Zn₃Be₂Se₅ in R3m | DFT (r2SCAN) (remark: without LO-TO splitting) | maximum zone-center phonon frequency (no LO-TO splitting): 546 cm⁻¹
KNaPb2Br6 in R3, +2.4% uniaxial strain along [1-100], other dimensions held | DFT-PBEsol | low-frequency dielectric constant: 18.0
TiW₂HfO₈ in Cmmm, cell parameters taken from HfZr₂TiO₈ | PBEsol+DMFT | long-time d-shell moment in the paramagnet (maximum over sites): 0.099 Bohr magnetons | max. instantaneous d moment: 1.164 Bohr magnetons | quasi-particle mass in units of the bare band mass: 1.027
SnSb₂S₂Te₂ in R3m | DFT (LDA) | volume: 26.5 Å³ per atom